{"formula": "wurtzite AlN", "sg": "P63mc", "case": "Zn on Al's site next to Zr on Al's site, in its lowest form at each charge", "xc": "r2SCAN", "remark": "not checked against measurements", "transition level above valence band (+1/0) [eV]": 0.08, "pressure coefficient of the transition level's height above the valence band (+1/0) [meV/GPa]": 0, "pressure coefficient of the transition level's depth below the conduction band (+1/0) [meV/GPa]": 42}
{"formula": "monoclinic HfO2", "sg": "P2_1/c", "case": "lutetium dopant on a hafnium site next to a lutetium dopant on a hafnium site, net spin 1 μB at charge -1 and 0 μB at charge -2, in a metastable form at charge -1", "xc": "HISS", "remark": "one charge is never the lowest (negative U); the pair isn't bound at some charges; this method missed its lab check", "transition level above valence band (-1/-2) [eV]": 1.22, "transition level below conduction band (-1/-2) [eV]": 5.36}